Simulation summary

* orthorhombic intermetallic AgSn₄ [Ccce]: PBEsol heat of formation -0.02 eV atom⁻¹
* rhombohedral SrGeF [R-3m]: r²SCAN heat of formation -2.38 eV atom⁻¹